Simulation summary

Calculations on Zn₃HgMgS₅ (space group Imm2) (on the lattice of MgHgZn3Se5) with r2SCAN yield a harmonic average of the effective mass of holes over crystal directions of 0.516 mₑ. With r2SCAN, we obtain for NiO (space group R3m) (remark: doubtful: two programs disagree under PBEsol) a density of 5.614 g/cc and a c of 24.67 angstrom. Measurements on NiO (Fm-3m) find a density of 6.72 g/cm³ (298 K). With r2SCAN+SOC, we obtain for Al₄Au₃La₂Ge (space group P-4m2) (-3% uniaxial strain along [100]) a density of electronic states g(E) within roughly 0.2 eV on either side of the Fermi level of 0.359 states/eV per atom, an elastic strain energy of 6.738 meV/atom and an applied uniaxial stress (σ > 0 for tension) of -3.521 GPa. With PET-OMat-S (machine-learned potential), we obtain for CuNb₇ (space group I4/mmm) a stiffness matrix element C44 of 13.17 GPa, a ν_VRH of 0.429, a vL (polycrystal) of 4.777 km s⁻¹, a polycrystalline transverse sound velocity of 1.687 km s⁻¹ and a Debye temperature ΘD from the average sound velocity of 219.1 K. Calculations on AsGaO₂S (space group P4mm) with MACE-MPA-0 (machine-learned potential) yield an average volume per atom of 14.4 Å³ per atom. With r2SCAN, we obtain for PtCo₄V₂GeSi₄ (space group I4mm) a density of electronic states g(E) within roughly 0.4 eV on either side of the Fermi level of 0.411 states/eV per atom, a spin polarization P close to the Fermi level of 21.80 % and a largest local magnetic moment (spin contribution) of 0.713 μB. Calculations on PbInTi₄N₂ (space group P-6m2) (-1.2% biaxial strain in the (0001) plane) with revTPSS yield a density of electronic states g(E) within roughly 0.2 eV on either side of the Fermi level of 0.712 states/eV per atom. With LDA, we obtain for BeCd₇S₆Se₂ (space group P3m1) (+2% biaxial strain in the (11-20) plane, other dimensions held) a calculated direct band gap of 0.291 eV. With PBEsol+DMFT, we obtain for Ni₅Ag₂ (space group I4/mmm) a long-time d-shell moment in the paramagnet (maximum over sites) of 0.379 μB, a maximum equal-time d-shell moment of 1.040 μB and an effective mass enhancement of 2.528. Calculations on VInO₄ (space group I4₁/a) (+3% shear strain between [100] and [001]) with HSE06 yield a calculated direct band gap of 3.354 eV, an elastic strain energy of 0.873 meV/atom and a shear stress σs of 0.861 GPa. With PBEsol+D3, we obtain for KCsTeF₆ (space group P312) (+2.4% shear strain between [0001] and [11-20]) an elastic strain energy of 0.366 meV/atom and a shear stress σs of 0.213 GPa. Calculations on KHCl2 (space group I4/mcm) with rev-vdW-DF2 yield a heat of formation of -1.37 eV/atom. With HSE06, we obtain for Pd2Pt3Ni2 (space group I4mm) (on the lattice of Co2Pt3Ni2) a density of electronic states g(E) within roughly 0.2 eV on either side of the Fermi level of 0.523 states/eV per atom, a spin polarization P close to the Fermi level of -52.44 % and a largest local magnetic moment (spin contribution) of 0.981 μB. Calculations on CdF2 (space group Pnma) (+3% biaxial strain in the (010) plane, other dimensions held) with r2SCAN yield a harmonic average of the effective mass of holes over crystal directions of 5.633 mₑ, an elastic strain energy of 12.81 meV/atom and an average of the two in-plane principal stresses (tension taken as positive) of 5.827 GPa. Calculations on Cu4SnGeTe6 (space group Cm) (-0.5% uniaxial strain along [010]) with BEEF-vdW yield a calculated bandgap energy of 0.00 eV. Calculations on ReLaRb₂N₄ (space group I-4) with HSE06 (remark: doubtful: two programs disagree under PBEsol) yield a c of 8.861 angstrom, a shortest center-to-vertex distance in the N coordination polyhedron of 1.817 angstrom and a distance from nitrogen to the furthest atom in its first coordination sphere of 1.817 angstrom. Calculations on SrO (space group Pm-3m) (at 15 GPa) with HSE06 yield a calculated direct band gap of 4.278 eV. As measured, SrO (NaCl type, Fm-3m) at ambient pressure has a smallest direct gap of 5.79 eV (single crystal, 2 K, direct gap at X point). Calculations on wurtzite InSb (space group P6₃mc) with LDA yield a heat of formation of -0.08 eV/atom. As measured, InSb (F-43m) has a formation enthalpy of -7.44 kcal/mol, or -0.161 eV/atom (298 K). With HSE06, we obtain for CdPb₃S₂Se₂ (space group R3m) (-2.25% biaxial strain in the (11-20) plane) a perpendicular strain ε⊥ along the (11-20) normal of 2.591 %. With HSE06, we obtain for HfZnN₂ (space group P3m1) a calculated bandgap energy of 3.36 eV. With rev-vdW-DF2, we obtain for AgAuCl4 (space group C2/m) an energy at which optical absorption first reaches 10 per micrometre of 0.857 eV, an optical reflectance for 589 nm light of 22.09 %, a refractive index at 589 nm of 2.742, an imaginary part of the refractive index at 589 nm of 0.273, a refractive index at 193 nm of 2.501 and an imaginary part of the refractive index at 193 nm of 1.108. With PET-MAD-S 1.6 (machine-learned potential), we obtain for In₂CaPo₄ (space group I422) (remark: without LO-TO splitting) a maximum zone-center phonon frequency (no LO-TO splitting) of 164 cm^-1. Calculations on IrKCs₂O₆ (space group Fm-3m) with PBEsol yield a frequency of the lowest Γ-point optical mode (negative values denote imaginary frequencies) of 61.90 cm^-1. Calculations on Nb2AlMo (space group Fm-3m) with HSE06 yield a heat of formation of -0.16 eV/atom.